Crystal  Symmetry  Theory  Remark  Computed band gap [eV]  experiment
Nb2VC2  R-3m  r²SCAN  -  0.0  -
cesium potassium scandium fluoride (Cs2KScF6)  Fm-3m  r2SCAN0  -  10.5  -
Mg3FeAl9Si5  P-62m  GGA-PBE  -  0.0  -
manganese molybdenum nitride (MnMoN2)  Pbcm  r²SCAN  -  0.6  -
MgBrCl  P3m1  HSE06+D3  -  6.0  -
NiMn2O5  P-1  GGA-PBE  -  0.7  -
intermetallic Ni3Ga  Fm-3m  r²SCAN  -  0.0  Ni3Ga (Cu3Au type, Pm-3m): band gap = 0 eV (a metal, no gap)
cesium fluoride (CsF)  P63/mmc  r2SCANh  -  7.1  CsF (rocksalt, Fm-3m): band gap = 9.9 eV
barium erbium oxide (Ba3Er2O6)  R-3c  r²SCAN  4f levels left out  4.0  -
CaH5B  P3m1  r²SCAN  -  3.5  -
manganese nickel antimonide (Mn4Ni3Sb4)  P-43m  r²SCAN  -  0.0  -
intermetallic SrCaNi8Sn4  I422  r²SCAN  -  0.0  -